(110) surface of tungsten, initially bare, with 28.3 fluorine atoms added per square nanometer, recoil ejection of F from the surface, kick along the outward normal to the F atom, which has 1 F-W bond to the surface and is outermost, 0.85 nm² cell at 0 K, one trajectory after a recoil of 6.796 eV; r²SCAN molecular dynamics; local magnetic moment in the atomic spheres of the F at 6.84 fs: 0.00 μ_B; local magnetic moment in the atomic spheres of the F at 15.42 fs: 0.10 μ_B; local magnetic moment in the atomic spheres of the F at 26.8 fs: 0.35 μ_B; local magnetic moment in the atomic spheres of the F at 38.49 fs: 0.46 μ_B; local magnetic moment in the atomic spheres of the F at 54.56 fs: 0.53 μ_B